formula  system  theory  remark  IR intensity per cell from the dynamic dipole normal to the surface [km/mol]
α-cristobalite SiO2(101) with a single-silanol density of 4.9 nm⁻²  band of the bend of OH bonded to Si (mixed with the motion of the slab's own bonds; Si-O stretch of OH bonded to Si; the lower in wavenumber of 2 such; 2 modes per cell) at the reacting site after the step O-HfCl3* + HCOOH → O-HfCl2(O2CH)* + HCl (earlier: HfCl4 binds at O-H and loses Cl as HCl), 1.6 nm² cell  rev-vdW-DF2  not checked against measurements; the product may have lower forms; less sure, as it couples to atoms that were held  120